Simulation summary

| Formula | Symmetry | Method | Net moment [μB per atom] |
|---|---|---|---|
| Cr₆Ge₆Y | P6/mmm, No. 191 | PBE | 0.00 |
| CoFe₂Pt₂ | I4mm, No. 107 | r²SCAN | 1.81 |